{"formula": "ScCo4P2", "sg": "P42/mnm", "xc": "r²SCAN", "ε″ (interband, 3 eV)": 14, "ε″ (interband, 5 eV)": 7.4}
{"formula": "Sc2Mg3Au2Zn", "sg": "P-4m2", "xc": "r²SCAN", "bandwidth of hyperbolic dispersion [eV]": 0.00, "mean imaginary part of the interband dielectric function from 800 to 2500 nm": 40}
{"formula": "Ce(SH)2Br", "sg": "P21/m", "xc": "HSE06", "computed bandgap [eV]": 3.6}
{"formula": "K3Np2PuS6", "sg": "C2/m", "xc": "r2SCAN+rVV10", "V/N [Å3/atom]": 27}
{"formula": "Au4InSn12", "sg": "Im-3", "xc": "r²SCAN", "⟨q_Bader⟩(Au) [e]": -1.01, "⟨q_Bader⟩(In) [e]": 0.39, "⟨q_Bader⟩(Sn) [e]": 0.30}
{"formula": "Ba4SrBi3O12", "sg": "Im-3m", "xc": "r²SCAN", "real part of the dielectric constant at a wavelength of 633 nm": 4.6, "imaginary part of the relative permittivity at 633 nm": 0.30}
{"formula": "Ta10Ga6N", "sg": "P-31m", "xc": "r²SCAN", "wavelength of the dip in reflectivity [nm]": 740, "reflectance R(λ_dip) [%]": 51}
{"formula": "ordered Ba0.4Sr0.6Nb2O6", "sg": "P1", "xc": "r²SCAN", "energy above the hull (EAH) [meV/atom]": 32, "cohesive energy Ec [eV/atom]": 6.63, "crystallographic density Dx [g/cm³]": 5.14}
{"formula": "LaY6Sc", "sg": "P4/mmm", "xc": "r²SCAN", "N(EF) [per eV per atom]": 1.09}
{"formula": "C10H10N4S", "sg": "P-1", "xc": "r2SCAN+rVV10", "computed direct band gap [eV]": 2.45}
{"formula": "KGeSe3", "sg": "P-1", "xc": "HSE06", "computed direct band gap [eV]": 2.33, "computed band gap with SOC [eV]": 2.14}
{"formula": "RbUTeSe", "sg": "R3m", "xc": "r2SCAN+rVV10 shifted to the HSE06 gap", "long-wavelength limit of the optical refractive index n∞": 2.72, "optical dielectric constant": 7.41, "index of refraction n for 589 nm light": 1.92, "zero-frequency electronic birefringence Δn(0)": 0.603, "Δn(589 nm)": 0.435, "direct-transition absorption onset at α = 1 × 10⁴ cm⁻¹ [eV]": 1.08}